formula, system, method, work function [eV]
MoWTe4, atomically thin sheet, rSCAN, 4.62